Computed values

Compound	Symmetry	Functional	Hole effective mass (harmonic mean over directions) [m_e]
PbTe₃Zn₂	P3m1, #156	r²SCAN	0.420